Sn$_{3}$CuAu$_{2}$(100) surface in C2/m, 13.0-Å-thick slab by PBEsol => work function φ 4.6 eV
InAu$_{3}$Sc$_{4}$(11-20) surface in R-3m, 12.0-Å-thick slab by SOGGA => work function φ 3.8 eV
SrPt2GaAl in I-4m2, (100) surface, 6.3 Å film by r2SCAN+SOC => work function φ 3.7 eV
ZnIr$_{4}$Fe, (110)-oriented slab, roughly 8 Å in thickness, outermost Fe sites occupied by Co by PBEsol => work function φ 5.3 eV
Ni$_{4}$Pd, (110)-oriented slab, t$_{film}$ ≈ 8 Å, surface ∥ parent {210}_cubic, outermost Ni → Pt by PBEsol => work function φ 5.1 eV
Fe2Hf3Si4 in C2/m, (010) surface, 3.9 Å film by HSEsol => work function φ 4.3 eV
AlV$_{8}$(110) surface in I4/mmm, 6.3-Å-thick slab by WC => work function φ 4.8 eV
ThIrAl in P-62m, (10-10) surface, 18.5 Å film by HSE06 => work function φ 2.9 eV